Computed values

Ni<sub>2</sub>AgIn<sub>2</sub> (P-3m1), (0001) surface plane, t<sub>film</sub> = 10.4 Å by r2SCAN => mean nearest-neighbour distance 2.578 angstrom, slab thickness between the outermost nuclei 8.982 angstrom, shortest nearest-neighbor distance 2.535 angstrom
CrB-type HfAl (Cmcm), (1 1 0) surface plane, t<sub>film</sub> = 6.2 Å by r2SCAN => mean nearest-neighbour distance 2.727 angstrom, slab thickness between the outermost nuclei 4.662 angstrom, shortest nearest-neighbor distance 2.638 angstrom
La2Sb (Pnma), (001) surface, 5.2 Å film by r2SCAN => mean nearest-neighbour distance 3.265 angstrom, slab thickness between the outermost nuclei 3.763 angstrom, shortest nearest-neighbor distance 3.216 angstrom
Mn<sub>2</sub>Fe<sub>3</sub>Co<sub>2</sub>, thin (110)-oriented layer, approximately 11 Å thick, indexed in the ordered unit cell, with Ni on the outermost Co sites by PBEsol => mean nearest-neighbour distance 2.352 angstrom, z<sub>max</sub> − z<sub>min</sub> of the atomic positions 10.62 angstrom, nearest-neighbor distance between a substituted site and the rest of the film 2.278 angstrom
Co<sub>2</sub>Pt<sub>2</sub>Ni<sub>5</sub> (C2/m), (0 0 1) surface plane, t<sub>film</sub> = 10.8 Å by r2SCAN => mean nearest-neighbour distance 2.450 angstrom, slab thickness between the outermost nuclei 9.020 angstrom, shortest nearest-neighbor distance 2.408 angstrom
Ti<sub>3</sub>Sb (I4/mcm), (1 0 1) surface plane, t<sub>film</sub> = 11.6 Å by r2SCAN => mean nearest-neighbour distance 2.696 angstrom, slab thickness between the outermost nuclei 10.31 angstrom, shortest nearest-neighbor distance 2.582 angstrom
W<sub>2</sub>Co (I4/mcm), (1 0 0) surface plane, t<sub>film</sub> = 11.8 Å by r2SCAN => mean nearest-neighbour distance 2.460 angstrom, slab thickness between the outermost nuclei 10.29 angstrom, shortest nearest-neighbor distance 2.373 angstrom
In4PSb3 (R3m), (11-20) surface, 9.0 Å film by r2SCAN => mean nearest-neighbour distance 2.717 angstrom, slab thickness between the outermost nuclei 7.649 angstrom, shortest nearest-neighbor distance 2.521 angstrom
RuNbO<sub>4</sub> (I4<sub>1</sub>md), (1 1 0) surface plane, t<sub>film</sub> = 7.2 Å by r2SCAN => mean nearest-neighbour distance 1.909 angstrom, slab thickness between the outermost nuclei 6.861 angstrom, shortest nearest-neighbor distance 1.835 angstrom
Pd<sub>7</sub>Ag<sub>2</sub>, thin (10-11)-oriented layer, approximately 11 Å thick, {311} in cubic notation, with cadmium replacing the outermost silver by PBEsol => mean nearest-neighbour distance 2.697 angstrom, z<sub>max</sub> − z<sub>min</sub> of the atomic positions 9.565 angstrom, nearest-neighbor distance between a substituted site and the rest of the film 2.739 angstrom
rock salt gallium(II) telluride (Fm-3m), (1 1 0) surface plane, t<sub>film</sub> = 10.2 Å by r2SCAN => mean nearest-neighbour distance 2.841 angstrom, slab thickness between the outermost nuclei 8.474 angstrom, shortest nearest-neighbor distance 2.793 angstrom
Cu4ZrS4 (I-42m), (001) surface, 10.7 Å film by HSE06 => mean nearest-neighbour distance 2.331 angstrom, slab thickness between the outermost nuclei 8.152 angstrom, shortest nearest-neighbor distance 2.264 angstrom
MgCd<sub>4</sub>Se<sub>2</sub>Te<sub>3</sub> (R3m), (11-20) surface plane, t<sub>film</sub> = 4.5 Å by HSE06 => mean nearest-neighbour distance 2.661 angstrom, slab thickness between the outermost nuclei 2.958 angstrom, shortest nearest-neighbor distance 2.575 angstrom
NiCuIn<sub>4</sub>, thin (101)-oriented layer, approximately 7 Å thick, {111} in cubic notation, with tin replacing the outermost indium by PBEsol => mean nearest-neighbour distance 2.633 angstrom, z<sub>max</sub> − z<sub>min</sub> of the atomic positions 5.325 angstrom, nearest-neighbor distance between a substituted site and the rest of the film 2.576 angstrom
WRu<sub>5</sub>, thin (10-10)-oriented layer, approximately 8 Å in thickness, {11-20}-oriented in the parent hexagonal frame, iridium in place of the outermost ruthenium by PBEsol => mean nearest-neighbour distance 2.631 angstrom, z<sub>max</sub> − z<sub>min</sub> of the atomic positions 6.688 angstrom, nearest-neighbor distance between a substituted site and the rest of the film 2.618 angstrom
Ba<sub>2</sub>In (Pnma), (0 1 0) surface plane, t<sub>film</sub> = 11.7 Å by r2SCAN => mean nearest-neighbour distance 3.500 angstrom, slab thickness between the outermost nuclei 9.328 angstrom, shortest nearest-neighbor distance 3.461 angstrom
HfPo (P63/mmc), (11-20) surface, 3.7 Å film by r2SCAN => mean nearest-neighbour distance 3.042 angstrom, slab thickness between the outermost nuclei 3.034 angstrom, shortest nearest-neighbor distance 3.042 angstrom
Sc<sub>3</sub>Ga, thin (10-10)-oriented layer, ~11 Å thick, outermost Sc replaced by Ti by PBEsol => mean nearest-neighbour distance 2.829 angstrom, z<sub>max</sub> − z<sub>min</sub> of the atomic positions 8.059 angstrom, nearest-neighbor distance between a substituted site and the rest of the film 2.714 angstrom
Ti<sub>2</sub>NbZn (I4/mmm), (1 0 0) surface plane, t<sub>film</sub> = 3.9 Å by r2SCAN => mean nearest-neighbour distance 2.671 angstrom, slab thickness between the outermost nuclei 1.857 angstrom, shortest nearest-neighbor distance 2.655 angstrom
BaCaNi (P2<sub>1</sub>/m), (0 1 0) surface plane, t<sub>film</sub> = 10.4 Å by r2SCAN => mean nearest-neighbour distance 2.698 angstrom, slab thickness between the outermost nuclei 8.965 angstrom, shortest nearest-neighbor distance 2.283 angstrom
NiCu3 (I4/mmm), (100) surface, 5.3 Å film by r2SCAN => mean nearest-neighbour distance 2.459 angstrom, slab thickness between the outermost nuclei 3.622 angstrom, shortest nearest-neighbor distance 2.438 angstrom
BeCdSe<sub>2</sub> (Pmn2<sub>1</sub>), (1 0 0) surface plane, t<sub>film</sub> = 5.8 Å by HSE06 => mean nearest-neighbour distance 2.289 angstrom, slab thickness between the outermost nuclei 4.515 angstrom, shortest nearest-neighbor distance 2.149 angstrom
Co<sub>5</sub>Se<sub>8</sub> (F-43m), (0 0 1) surface plane, t<sub>film</sub> = 4.8 Å by r2SCAN => mean nearest-neighbour distance 2.218 angstrom, slab thickness between the outermost nuclei 3.078 angstrom, shortest nearest-neighbor distance 2.216 angstrom
Mo<sub>2</sub>VSe<sub>6</sub> (Cm), freestanding sheet, 2-layer-thick film by rVV10 => mean nearest-neighbour distance 2.539 angstrom, z<sub>max</sub> − z<sub>min</sub> of the atomic positions 9.830 angstrom, average spacing between neighboring layers 6.417 angstrom
HfPdAgAl (F-43m), (1 1 0) surface plane, t<sub>film</sub> = 9.1 Å by r2SCAN => mean nearest-neighbour distance 2.640 angstrom, slab thickness between the outermost nuclei 8.210 angstrom, shortest nearest-neighbor distance 2.510 angstrom
La<sub>2</sub>Ni<sub>2</sub>Ga (Cmmm), (1 0 0) surface plane, t<sub>film</sub> = 3.9 Å by r2SCAN => mean nearest-neighbour distance 2.416 angstrom, slab thickness between the outermost nuclei 2.914 angstrom, shortest nearest-neighbor distance 2.325 angstrom
Nb<sub>2</sub>CuCS<sub>2</sub> (P3m1), (11-20) surface plane, t<sub>film</sub> = 5.0 Å by PBEsol => mean nearest-neighbour distance 2.173 angstrom, slab thickness between the outermost nuclei 3.938 angstrom, shortest nearest-neighbor distance 2.111 angstrom
Nb<sub>2</sub>Rh<sub>2</sub>InSb (I-42d), (1 1 0) surface plane, t<sub>film</sub> = 8.7 Å by r2SCAN => mean nearest-neighbour distance 2.566 angstrom, slab thickness between the outermost nuclei 6.963 angstrom, shortest nearest-neighbor distance 2.478 angstrom
Ca<sub>2</sub>CdAs<sub>2</sub> (Cmc2<sub>1</sub>), (1 0 0) surface plane, t<sub>film</sub> = 8.6 Å by HSE06 => mean nearest-neighbour distance 2.736 angstrom, slab thickness between the outermost nuclei 6.995 angstrom, shortest nearest-neighbor distance 2.599 angstrom
Ba<sub>2</sub>Sr<sub>2</sub>P<sub>2</sub>O (I4/mmm), (1 0 0) surface plane, t<sub>film</sub> = 7.2 Å by r2SCAN => mean nearest-neighbour distance 2.763 angstrom, slab thickness between the outermost nuclei 5.282 angstrom, shortest nearest-neighbor distance 2.427 angstrom
Nb5W4Mo (P4/mmm), (101) surface, 12.6 Å film by r2SCAN => mean nearest-neighbour distance 2.704 angstrom, slab thickness between the outermost nuclei 11.68 angstrom, shortest nearest-neighbor distance 2.571 angstrom
WPt<sub>5</sub>Cu<sub>4</sub> (P4/mmm), (1 1 0) surface plane, t<sub>film</sub> = 5.9 Å by r2SCAN => mean nearest-neighbour distance 2.611 angstrom, slab thickness between the outermost nuclei 4.043 angstrom, shortest nearest-neighbor distance 2.579 angstrom